## third transition state in the aqueous cleavage of the Ti-N bond of Ti(NH2)3-NHTi(NH2)3 (a cluster model of a nitrogen-rich nitride of Ti) by HF with H3O⁺, 3 further explicit waters, etchant at 1 mol/L, its parts already together, a path on which the metal first binds the new group; at this point: Ti-N breaks
ωB97M-V/SMD//B3LYP-D4 results
remark: the vibrations don't confirm a saddle
Wiberg bond order between the central Ti and the leaving N: 0.04
intrinsic atomic orbital partial charge on the central titanium atom: 1.40 e
intrinsic atomic orbital (IAO) charge of the departing nitrogen: -0.91 e

## isolated neutral H–Al diatomic system, lowest electronic state obtained, classical binary collision, repulsive part of the potential only, energy in the centre-of-mass frame
scalar-relativistic Hartree-Fock results
remark: not checked against measurements
momentum-transfer cross section at 100 eV: 0.651 Å²
momentum-transfer cross section at 300 eV: 0.227 Å²
momentum-transfer cross section at 1000 eV: 0.0632 Å²

## H-covered Si(110) surface, apart from the reacting sites, reaction SnH4(g) → SnH3* + H* (dissociative adsorption) at two bonded surface atoms (bare Si and bare Si), cell cross-section 1.25 nm² parallel to the surface
HSE06-D3(BJ)//r2SCAN+rVV10 results
remark: not checked against measurements
adsorption energy before reaction (negative if bound): -0.72 eV
reaction energy ΔE, separated reactants → product: -2.80 eV

## a-SiO2 with 4.1 Si-CH3 groups/nm², etch step (*O)3Si(CH3) + HF(g) + NH3(g) → (*O)2SiF(CH3) + *OH + NH3(g) (HF breaking the Si-O back bond, with NH3 as the proton's relay), reacting Si initially has nearest neighbors O at 1.61, 1.64 and 1.66 Å and C at 1.84 Å and loses its bond to the one at 1.66 Å, 1.45 nm² cell
RPBE//r2SCAN+rVV10 results
remark: not checked against measurements; one patch of a glass that a learned potential made; one site of one small amorphous model
pre-reaction coadsorption energy of the two molecules (negative values indicate binding): -0.51 eV
reaction energy E_rxn (separated reactants to separated products, best of the sites sampled): -1.70 eV

## adsorbed cobalt cluster of 5 atoms on the clean Ti-terminated TiN(111) surface, lowest-energy structure found, unreacted with the surface
DFT-PBEsol results
remark: the same calculation in r2SCAN+rVV10 missed its lab check; includes a change of the slab's own moment; the program warned about an electronic state; the slab's magnetism may be an artefact
−E_form per atom of the adsorbed cluster, relative to isolated adatoms (positive = stable): 0.26 eV
detachment energy of one atom to an isolated adatom: 0.63 eV

## free-standing (111) slab of polar orthorhombic (Pca21) Hf0.5Zr0.5O2 with 8 cation layers, polar axis along c, alternating Hf and Zr planes, 4 H2O adsorbed per 45 Å² surface cell on each side
r2SCAN+rVV10 results
remark: the same calculation in HSE06 missed its lab check; some molecules are loosely bound and turn easily; sensitive to the arrangement of H; the k-mesh can miss a band edge
ionization energy from the bulk VBM at the positive polar surface: 4.55 eV
IP (bulk VBM, P⁻ surface): 8.88 eV

## first intermediate in the aqueous cleavage of the Si-O bond of Si(OH)3-OB(OH)3⁻ (a cluster model of borosilicate glass) by F⁻, 3 further explicit waters, etchant at 1 mol/L, associative path; at this point: adduct
ωB97M-V/SMD//B3LYP-D4 results
remark: continuum solvation is poor at so high a charge
Wiberg bond order between the central Si and the leaving O: 0.73
intrinsic atomic orbital partial charge on the central silicon atom: 1.88 e
intrinsic atomic orbital (IAO) charge of the departing oxygen: -0.92 e
Wiberg bond order of the new Si–F bond: 0.37

## rhombohedral AlLaO3, Mg–N defect pair (Mg(Al)–N(O)), charge +3, C1 symmetry, local vibrational mode: the 2nd highest of 2 found about its light atoms, mainly a stretch of O-N
RPBE at r2SCAN's lattice results
remark: its lab check passed, but had no case like this; the defect has a further local mode, which wasn't calculated
harmonic vibrational frequency: 931 cm-1